Calculated properties

HSEsol predicts that a sodium substitutional on gallium (Na_Ga) in beta-gallia (in its lowest form at each charge) (remark: the supercell may bias an open shell's anisotropy; not checked against measurements) has a lowest principal value of the elastic dipole (positive if it expands the crystal) (charge -1, Fermi level at the valence band top) of 7.3 eV, a middle principal value of the elastic dipole (positive if it expands the crystal) (charge -1, Fermi level at the valence band top) of 10.8 eV and a highest principal value of the elastic dipole (positive if it expands the crystal) (charge -1, Fermi level at the valence band top) of 12.3 eV.
DFT-HSE06 predicts that C on O's site next to Ti on Hf's site in monoclinic HfO2 in P21/c (in its lowest form at each charge) (remark: not checked against measurements) has a lowest principal value of the elastic dipole (positive if it expands the crystal) (charge +2, Fermi level at the valence band top) of -7.0 eV, a middle principal value of the elastic dipole (positive if it expands the crystal) (charge +2, Fermi level at the valence band top) of -4.7 eV and a highest principal value of the elastic dipole (positive if it expands the crystal) (charge +2, Fermi level at the valence band top) of 2.9 eV.
DFT-r2SCAN predicts that an arsenic monovacancy neighboring a hydrogen interstitial (V_As–H_i) in CuAu-I ordered InGaAs2 in P-4m2 (an ordered alloy, in its lowest form at each charge) (remark: not checked against measurements) has a lowest principal value of the elastic dipole (positive if it expands the crystal) (charge 0) of -13.3 eV, a middle principal value of the elastic dipole (positive if it expands the crystal) (charge 0) of -2.6 eV and a highest principal value of the elastic dipole (positive if it expands the crystal) (charge 0) of 4.1 eV.
DFT-r2SCAN gives interstitial Mg in alpha-Al2O3 in R-3c (in the lowest form on its migration path) (remark: not checked against measurements) a lowest principal value of the elastic dipole (positive if it expands the crystal) (charge +2, Fermi level at the valence band top) of 6.1 eV, a middle principal value of the elastic dipole (positive if it expands the crystal) (charge +2, Fermi level at the valence band top) of 6.1 eV and a highest principal value of the elastic dipole (positive if it expands the crystal) (charge +2, Fermi level at the valence band top) of 40.3 eV.
DFT-r2SCAN gives interstitial Sn in wurtzite GaN in P63mc (in the lowest form on its migration path) (remark: a rival form or path lies close; not checked against measurements) a lowest principal value of the elastic dipole (positive if it expands the crystal) (charge +2, Fermi level at the valence band top) of 30.3 eV, a middle principal value of the elastic dipole (positive if it expands the crystal) (charge +2, Fermi level at the valence band top) of 32.1 eV and a highest principal value of the elastic dipole (positive if it expands the crystal) (charge +2, Fermi level at the valence band top) of 37.5 eV.
DFT-PBEsol gives a zinc interstitial (Zn_i) in baddeleyite (zirconium oxide) (in the lowest form on its migration path) (remark: a rival form or path lies close; not checked against measurements) a lowest principal value of the elastic dipole (positive if it expands the crystal) (charge +2, Fermi level at the valence band top) of -0.8 eV, a middle principal value of the elastic dipole (positive if it expands the crystal) (charge +2, Fermi level at the valence band top) of 7.4 eV and a highest principal value of the elastic dipole (positive if it expands the crystal) (charge +2, Fermi level at the valence band top) of 14.6 eV.
DFT-r2SCAN predicts that substitutional palladium (Pd_Si) in elemental silicon (in its lowest form at each charge) (remark: the spin is unsure) has a lowest principal value of the elastic dipole (positive if it expands the crystal) (charge -1, Fermi level at the valence band top) of -8.0 eV, a middle principal value of the elastic dipole (positive if it expands the crystal) (charge -1, Fermi level at the valence band top) of -2.3 eV and a highest principal value of the elastic dipole (positive if it expands the crystal) (charge -1, Fermi level at the valence band top) of 6.9 eV.
DFT-r2SCAN predicts that a carbon substitutional on nitrogen neighboring an oxygen substitutional on nitrogen (C_N–O_N) in aluminium nitride (in its lowest form at each charge) (remark: the pair may not be bound; not checked against measurements) has a lowest principal value of the elastic dipole (positive if it expands the crystal) (charge +2, Fermi level at the valence band top) of -2.5 eV, a middle principal value of the elastic dipole (positive if it expands the crystal) (charge +2, Fermi level at the valence band top) of 3.2 eV and a highest principal value of the elastic dipole (positive if it expands the crystal) (charge +2, Fermi level at the valence band top) of 14.5 eV.
DFT-HSE06 gives a nitrogen interstitial (N_i) in beta-carborundum (in its lowest form at each charge) (remark: the spin is unsure; not checked against measurements) a lowest principal value of the elastic dipole (positive if it expands the crystal) (charge +1, Fermi level at the valence band top) of 5.9 eV, a middle principal value of the elastic dipole (positive if it expands the crystal) (charge +1, Fermi level at the valence band top) of 14.2 eV and a highest principal value of the elastic dipole (positive if it expands the crystal) (charge +1, Fermi level at the valence band top) of 24.9 eV.
RPBE gives a niobium substitutional on aluminum (Nb_Al) in khatyrkite (copper dialuminide) (remark: not checked against measurements) a lowest principal value of the elastic dipole (positive if it expands the crystal) of -1.9 eV, a middle principal value of the elastic dipole (positive if it expands the crystal) of 0.1 eV and a highest principal value of the elastic dipole (positive if it expands the crystal) of 2.3 eV.
DFT-r2SCAN gives a silicon monovacancy (V_Si) in zirconium(IV) silicate in I4_1/amd (in its lowest form at each charge) (remark: a doubtful state; the supercell may bias an open shell's anisotropy; not checked against measurements) a lowest principal value of the elastic dipole (positive if it expands the crystal) (charge -1, Fermi level at the valence band top) of -3.5 eV, a middle principal value of the elastic dipole (positive if it expands the crystal) (charge -1, Fermi level at the valence band top) of 6.7 eV and a highest principal value of the elastic dipole (positive if it expands the crystal) (charge -1, Fermi level at the valence band top) of 12.1 eV.
DFT-r2SCAN gives antisite nitrogen on the silicon sublattice (N_Si) in beta-trisilicon tetranitride in P6_3/m (in its lowest form at each charge) (remark: not checked against measurements) a lowest principal value of the elastic dipole (positive if it expands the crystal) (charge +1, Fermi level at the valence band top) of -17.8 eV, a middle principal value of the elastic dipole (positive if it expands the crystal) (charge +1, Fermi level at the valence band top) of -17.7 eV and a highest principal value of the elastic dipole (positive if it expands the crystal) (charge +1, Fermi level at the valence band top) of -14.7 eV.